First-principles data

When ordered W₁.₅Mo₁.₅Al [R32, #155] is calculated with HISS, the density of states within about 0.4 eV of the Fermi level is 0.308 states/eV per atom.

We ran r²SCAN on the Nb_Zr defect (6-fold site) in Sc₂Zr₃C₄ [C2/m, #12] (1-in-9 replacement) and found that its density of states within about 0.4 eV of the Fermi level is 0.327 states/eV per atom.

When the neutral Ir_Y defect in SrYIr₄ [F-43m, #216] (supercell size: 24 atoms) is calculated with AM05, the density of states within about 0.4 eV of the Fermi level is 0.912 states/eV per atom.

We ran r²SCAN on Zr substituting for Hf (next to 6 N) in Hf2Nb2CN3 [P4/mmm] (1 in 8) and found that its density of states within about 0.4 eV of the Fermi level is 0.403 states/eV per atom.

When the neutral V_Pt defect in Ta₆PtSn [Pm-3, #200] (supercell size: 32 atoms) is calculated with MS1, the density of states within about 0.4 eV of the Fermi level is 1.054 states/eV per atom.

When Ca₆Mg₃Cu₁₁AuGa₉ [C222, #21] is calculated with GGA-PBEsol, the density of states within about 0.4 eV of the Fermi level is 0.464 states/eV per atom.

We ran GGA-PBEsol on the Ta_Sc defect (8-fold site) in Sc₄AgZnGa₂ [R-3m, #166] (1-in-16 replacement) and found that its density of states within about 0.4 eV of the Fermi level is 0.724 states/eV per atom.

When the neutral V_Rh defect in MgRhCo₂C [P4/mmm, #123] (supercell size: 30 atoms) is calculated with GGA-PBEsol, the density of states within about 0.4 eV of the Fermi level is 0.871 states/eV per atom, the spin polarisation near the Fermi level is -26.33 %, the net spin moment of the cell is 5.01 μB and the largest spin moment on one atom is 0.550 μB.

We ran SOGGA11 on the neutral Pt_Sc defect in ScRhPt₂ [P4/mmm, #123] (supercell size: 32 atoms) and found that its density of states within about 0.4 eV of the Fermi level is 0.862 states/eV per atom.

When Ag₂IrF₆ [P-31m, #162] is calculated with r²SCAN, the density of states within about 0.4 eV of the Fermi level is 0.486 states/eV per atom, the spin polarisation near the Fermi level is -73.15 % and the largest spin moment on one atom is 0.531 μB.

When BaAuAl₂Ge [I4mm, #107] is calculated with GGA-PBEsol, the density of states within about 0.4 eV of the Fermi level is 0.329 states/eV per atom.

When the Pt_Pd defect (next to 2 Cr, 8 Pd and 2 Zn) in CrPd₆Zn [Pmmm, #47] (1-in-24 replacement) is calculated with GGA-PBEsol, the density of states within about 0.4 eV of the Fermi level is 0.986 states/eV per atom, the net spin moment of the cell is 0.000 μB and the largest spin moment on one atom is 2.722 μB.

When Ru substituting for Rh in PdRh2Se4 [Fd-3m] (25% Ru) is calculated with r²SCAN, the density of states within about 0.4 eV of the Fermi level is 0.591 states/eV per atom.

When AuInO₂ [R-3m, #166] is calculated with vdW-DF-cx, the density of states within about 0.4 eV of the Fermi level is 0.189 states/eV per atom.

When the S_C defect (site 2 of 2) in Zr₅C₃Sn₂ [C2/m, #12] (1-in-9 replacement) is calculated with GGA-PBEsol, the density of states within about 0.4 eV of the Fermi level is 0.370 states/eV per atom.

When Fe substituting for Al in NbRu2Al [Fm-3m] (1 in 8) is calculated with r²SCAN, the density of states within about 0.4 eV of the Fermi level is 0.127 states/eV per atom, the spin polarisation near the Fermi level is -17.53 %, the net spin moment of the cell is 4.718 μB and the largest spin moment on one atom is 3.494 μB.

We ran GGA-PBEsol on Mg₁₄NiSn [P-6m2, #187] and found that its density of states within about 0.4 eV of the Fermi level is 0.384 states/eV per atom.

When the P_S defect (site 2 of 3) in Sc₆SeS₅ [C2/m, #12] (1-in-20 replacement) is calculated with HSE, the density of states within about 0.4 eV of the Fermi level is 0.388 states/eV per atom.

When a neutral Si vacancy (site 2 of 4) in Ti5Nb5Si6 [Cm] (48-atom cell) is calculated with r²SCAN, the density of states within about 0.4 eV of the Fermi level is 0.703 states/eV per atom.

We ran r²SCAN+rVV10 on Co substituting for Ir in BaIrNiCu [R3m] (1 in 8) and found that its density of states within about 0.4 eV of the Fermi level is 0.666 states/eV per atom, its spin polarisation near the Fermi level is -9.10 %, its net spin moment of the cell is 3.113 μB and its largest spin moment on one atom is 2.064 μB.

When Nb3VSe8 [Imm2] is calculated with r²SCAN+D3(BJ), the density of states within about 0.4 eV of the Fermi level is 0.298 states/eV per atom, the spin polarisation near the Fermi level is -36.68 % and the largest spin moment on one atom is 1.431 μB.

We ran GGA-PBEsol on PrPd₃S₄ [Pm-3n, #223] and found that its density of states within about 0.4 eV of the Fermi level is 0.836 states/eV per atom, its spin polarisation near the Fermi level is 65.39 % and its largest spin moment on one atom is 1.862 μB.

When BaAu₂Ga₂ [P4/nmm, #129] is calculated with HSE, the density of states within about 0.4 eV of the Fermi level is 0.469 states/eV per atom.

When the Pb_Sn defect (next to 2 Ge and 2 Si) in SnGe₄Si [P1, #1] (1-in-4 replacement) is calculated with rev-vdW-DF2, the density of states within about 0.4 eV of the Fermi level is 0.063 states/eV per atom.

When Zr₆RuSi₂ [P-62m, #189] is calculated with BLYP, the density of states within about 0.4 eV of the Fermi level is 1.100 states/eV per atom.

When In substituting for Ga (site 2 of 2) in Ti4AuGa3 [P4/mmm] (1 in 12) is calculated with r²SCAN, the density of states within about 0.4 eV of the Fermi level is 0.736 states/eV per atom.

We ran GGA-PBEsol on Mg₅HfAu₆ [C2/m, #12] and found that its density of states within about 0.4 eV of the Fermi level is 0.365 states/eV per atom, its shear modulus (Hill average) is 36.35 GPa, its Young's modulus (Hill average) is 96.98 GPa, its Poisson's ratio (Hill average) is 0.334, its longitudinal speed of sound in a polycrystal is 3.551 km/s and its transverse speed of sound in a polycrystal is 1.774 km/s.

When the Pb_Sn defect in HfSnTe₄ [P3m1, #156] (1-in-4 replacement) is calculated with LDA, the density of states within about 0.4 eV of the Fermi level is 0.438 states/eV per atom.

When a neutral Ti vacancy (site 2 of 3) in MnTi3C2As2 [P3m1] (32-atom cell) is calculated with HSE, the density of states within about 0.4 eV of the Fermi level is 0.318 states/eV per atom, the spin polarisation near the Fermi level is -22.75 %, the net spin moment of the cell is 11.2 μB and the largest spin moment on one atom is 3.139 μB.

When Hf₂TaSe₃Te₃ [P1, #1] is calculated with r²SCAN, the density of states within about 0.4 eV of the Fermi level is 0.371 states/eV per atom.

We ran LDA (VWN) on the Ge_Si defect (next to 6 Hf, 2 Pd and 1 Si) in Hf₃Pd₄Si₄ [Immm, #71] (25% Ge doping) and found that its density of states within about 0.4 eV of the Fermi level is 0.336 states/eV per atom.

We ran optB88-vdW on MoPt₂Si₃ [Pmc2₁, #26] and found that its density of states within about 0.4 eV of the Fermi level is 0.218 states/eV per atom.